[GGA-PBEsol] MgO₄Se (I4̄): formation energy = -1.43 eV atom⁻¹; vs expt.: MgO4Se (phase not stated): formation enthalpy -968.51 kJ/mol (298 K)
[GGA-PBEsol] ordered Zr₀.₅Ti₀.₅SnC₂ (P3m1): electron band mass = 0.48 mₑ
[r2SCAN+rVV10] BSiSbN4 (R3) (remark: doubtful: it includes the strain energy of another functional's geometry): formation energy = -0.48 eV atom⁻¹
[MVS] Cl₆GaOs (R3̄m) (remark: not the ground state): magnetic moment = 0.00 Bohr magnetons per atom
[r²SCAN] ordered Sr₀.₅Ca₀.₅RuSi₀.₂₅Ge₀.₇₅ (I4mm), +2.4% (001) biaxial strain: out-of-plane strain normal to (001) = -2.743 %
[HSE06+D3(BJ)] Au₄H₄SSe₃ (Cm): K0 = 23 GPa
[mBJ] Ga4AlSb5 (I-4): hole eff. mass (directional harmonic avg.) = 0.133 mₑ
[LDA] ordered In₀.₂₅Ga₀.₇₅P₀.₅Sb₀.₅ (C2): volume per atom = 24.7 Å^3/atom
[WC] CaSnZn (C2/m): formation energy = -0.48 eV atom⁻¹
[HSE] CoHgC4N4Se3S (P1): theoretical band-gap energy = 3.17 eV
[optB88-vdW] Mg2Ge3S3Se2 (R-3m) (remark: doubtful): electron band mass = 0.21 mₑ
[GGA-PBEsol] InKMg₂S₄ (I4̄2m): stiffness matrix element C33 = 24.33 GPa, stiffness matrix element C44 = 16.56 GPa, Hill-averaged Poisson ratio = 0.344, vL (polycrystal) = 4.217 km/s, isotropic aggregate VS = 2.059 km/s, elastic-constant Debye temperature TD = 236.8 K
[HSE06+BSE] Al4S4TeSe (Imm2): exciton binding energy (lowest direct state) = 0.517 eV, refractive index at 589 nm including excitonic effects = 2.458
[r2SCAN+rVV10] B₂BaO₆Pb (R3̄): formation energy = -2.37 eV atom⁻¹
[GGA-PBEsol] scheelite-type CaMoO₄: ε(0) = 12.0; vs expt.: static permittivity 9.5 (scheelite, ceramic, microwave, 2% Mo excess, sintered at 1000 C)
[r²SCAN] BiNbO₄ (Cmc2₁): hole eff. mass (directional harmonic avg.) = 1.503 mₑ
[HSE] SnSi2 (I41/amd), -2.25% biaxial strain in the (001) plane: theoretical band-gap energy = 0.57 eV
[MACE-MPA-0 (machine-learned potential)] AlHf₂O (P6₃/mmc): stiffness matrix element C44 = 100.3 GPa, Hill-averaged Poisson ratio = 0.322, vL (polycrystal) = 4.634 km/s, isotropic aggregate VS = 2.376 km/s, elastic-constant Debye temperature TD = 316.8 K
[DD-r2SCANH] Ca₂LiPSe (P4/mmm), -4.5% (001) biaxial strain: theoretical Eg^dir = 2.588 eV
[HSE] GaGeHf (Imma): theoretical band-gap energy = 0.00 eV
[r²SCAN] Nb3B4 (Immm), -2.4% biaxial strain in the (100) plane, other dimensions held: theoretical band-gap energy = 0.00 eV; vs expt.: unstrained Nb3B4 (Immm): band gap 0 eV (metallic, no gap)
[r²SCAN] NaGaAs (C2/m), -3% biaxial strain in the (001) plane: E(ε) − E(0) = 10.96 meV/atom, avg. in-plane stress (+ = tension) = -2.647 GPa
[BLYP] Ca₂HgP₂ (I4/mmm): lowest Γ-point phonon frequency excluding acoustic modes (imaginary reported as negative) = 52.77 cm-1
[SevenNet-l3i5 (machine-learned potential)] PbSeSnTe₃Zn₂ (Pm): volume per atom = 31.8 Å^3/atom